| crystal | symmetry | case | theory | E_strain [meV atom⁻¹] | uniaxial stress (tension positive) [GPa] |
|---|---|---|---|---|---|
| In2Ga2P3As | R3m | +3% uniaxial strain along [0001] | PBEsol | 7.933 | 3.670 |